When the (100) surface of Hf2Nb9Tc (Pmma) is calculated with DFT-r2SCAN, the WF is 4.54 eV.
We ran DFT-HSE06 on Y2TeS2 (P-3m1) and found that its theoretical minimum direct band gap is 2.90 eV and its theoretical fundamental gap including spin–orbit effects is 2.31 eV.